Computed values

monoclinic CH6GeI3N3 in P21/c, No. 14 was studied in r²SCAN+rVV10, where its hole effective mass along the b axis equals 1.9 m_0, its mh* (11° from a) equals 1.9 m_0 and its valence-band hole effective mass at an angle of 11° to the reciprocal axis c* equals 3.9 m_0.